Ca2YbCu2O4Cl2 (No. 139); r2SCAN+U; volume per atom: 14.4 Å³/atom
HfRhSi (No. 62); DFT-r2SCAN; volume per atom: 15.6 Å³/atom
Y5ZrIn6 (No. 12); DFT-r2SCAN; volume per atom: 25.6 Å³/atom
Ca5Ga2P6 (No. 55); DFT-r2SCAN; volume per atom: 21.9 Å³/atom